Formula	Space group	System	Method	Remark	Result	measured
In2GaAl2Sb5 (indium gallium aluminum antimonide)	No. 8	-4.5% (001) biaxial strain	r2SCAN	-	volume 29.9 A^3/atom	-
VTaC2 (vanadium tantalum carbide)	No. 174	+2.4% biaxial strain in (11-20), no Poisson relaxation	PBEsol	doubtful: the average over energy may be far from the value at the Fermi level itself, and can even change the other way	D(E) averaged from about 0.4 eV below to about 0.4 eV above EF 0.564 states/eV per atom	-
perovskite CaMnO3	No. 62	-	PBE	not the ground state	total magnetic moment per atom 0.60 μB/atom	-
ordered Cd0.5Zn0.5O	No. 115	+2.4% biaxial strain in (001), no Poisson relaxation	LDA	doubtful: so small a gap may close between the k-points	calculated band gap 0.06 eV	-
W3MoGeSi7	Pm	-	vdW-DF-cx	-	calculated band gap 0.00 eV	-
InGaAlSb3 (indium gallium aluminum antimonide)	No. 44	-1% (100) biaxial strain	PBEsol	-	lattice constant a 4.465 angstrom; lattice parameter b 4.397 angstrom; unit-cell parameter c 18.51 angstrom; crystal density 5.271 g/cm^3; mean nearest-neighbor separation 2.676 angstrom; shortest Al–X distance (X in the first shell) 2.654 angstrom	-
rock-salt ScN	No. 225	+1.2% (001) biaxial strain	r²SCANh	-	calculated band gap 0.91 eV	unstrained ScN (Fm-3m): band gap 0.9 eV
HfZr5N6 (hafnium zirconium nitride)	No. 12	shear strain of +1.5% between the [010] and [001] directions	PBEsol	-	D(E) averaged from about 0.4 eV below to about 0.4 eV above EF 0.303 states/eV per atom; strain energy per atom 1.424 meV atom⁻¹; shearing stress 2.555 GPa	-
YSc4InN6	C2/m	+2.4% biaxial strain in the (001) plane, other dimensions held	PBEsol	doubtful	effective mass of electrons 0.33 m₀	-
ZrTa6C7 (zirconium tantalum carbide)	No. 166	-1.5% (0001) biaxial strain	PBEsol	-	lattice constant a 3.112 angstrom; unit-cell parameter c 54.80 angstrom; crystal density 13.67 g/cm^3; mean nearest-neighbor separation 2.212 angstrom; shortest C–X distance (X in the first shell) 2.196 angstrom; distance from C to its farthest first-shell neighbor 2.290 angstrom	-
Sr2HfSnO6 (strontium hafnium tin oxide)	No. 83	+1% (001) biaxial strain	HSE06@PBE	-	calculated band gap 5.19 eV	-
MnZnO2 (manganese zinc oxide)	No. 156	collinear AFM, moments changing sign from one (10-10) plane to the next	PBE+U	-	total magnetic moment per atom 0.00 μB/atom	-